* V2FeGe in Ama2, (011) facet, top layer Fe, then V2Ge and, on the other side, top layer VFeGe, then V: r²SCAN average surface energy 2.09 J m⁻², mean direction-averaged surface stress (tensile positive) 1.5 N/m
* BiNiTeO6 in P-31c, (10-12) facet, top layer 2 O, then 2 O and NiTe, from the bulk band edges: r²SCAN electron affinity χ 6.0 eV